| Compound | Functional | Remark | Result |
|---|---|---|---|
| process e⁻ + InCl(NH2)2 → InCl(NH2) + NH2⁻ (dissociative attachment, gas phase) | PBE0-D3(BJ)//ωB97X-D3(BJ) | not checked against measurements | thermochemical reaction threshold ΔE(0 K) 2.31 eV |
| elementary step CH2C(CH)CH2* + * → CH2CCH2* + CH* on tetragonal WSi2(112) with Si termination | harmonic transition-state theory on RPBE//rev-vdW-DF2 | the barrier may be too low, as DFT didn't follow the whole path | log10 of the forward rate constant in s⁻¹ at 200 °C -2.6; log10 of the forward rate constant in s⁻¹ at 300 °C 0.1; log10 of the forward rate constant in s⁻¹ at 400 °C 2.0 |